First-principles data

- FrCs$_{2}$ScF$_{6}$ in I4/m: HSE06 hybrid DFT (remark: doubtful: it includes the strain energy of another functional's geometry) energy of mixing from Fr3ScF6 and Cs3ScF6 in the I4/m structure 6.763 meV/atom